Calculated properties

| compound | symmetry | system | functional | remark | result |
|---|---|---|---|---|---|
| MoSi<sub>2</sub> | I4/mmm | (001) cleavage through a layer of substitutional Sn on Si sites, C11b structure, Sn sheet of 2.44 nm⁻² or 1 per 4 primitive surface cells, uncharged cell, fracture plane between atomic layers spaced 1.33 Å, Si outermost on each face | r2SCAN | - | unrelaxed E<sub>sep</sub> (opening δ = 2.2 Å) 4.091 J m-2; rigid separation energy in the large-separation limit 4.429 J m-2 |
| monoclinic HfO<sub>2</sub> | P2<sub>1</sub>/c | (Sn<sub>Hf</sub>–Li<sub>i</sub>) defect complex, spin magnetic moments of 0 and 1 μB in charge states +1 and 0, respectively | DD-r2SCAN | one charge is never the lowest (negative U) | (+/0) donor level above the valence band 5.12 eV; (+/0) donor level below the conduction band 1.46 eV |